Simulation summary

| Crystal | Symmetry | System | Method | Remark | Core-level O 1s binding-energy shift (relative to the mean over O's sites in the perfect crystal) [eV] | Initial-state part of the O 1s shift (relative to the mean over O's sites in the perfect crystal) [eV] | Final-state (screening) part of the O 1s shift (relative to the mean over O's sites in the perfect crystal) [eV] |
|---|---|---|---|---|---|---|---|
| hexagonal La2O3 | No. 164 | Y_La-O_i pair, charge 0, on the O site with 6 La at 2.73 Å, atom: O with 1 O at 1.46 Å, 1 Y at 2.32 Å and 3 La at 2.49 to 3.12 Å, part of the defect | r2SCAN ΔSCF | such values missed their lab check | 2.78 | 2.35 | 0.43 |